Within LDA, AlP (P42/mnm) is found to have a calculated E_g^dir of 1.708 eV. Measurements on AlP (F-43m) find a smallest direct gap of 3.6 eV (298 K). Within rVV10, WMo2STe3Se2 (Cm) is found to have a calculated E_g^dir of 1.202 eV.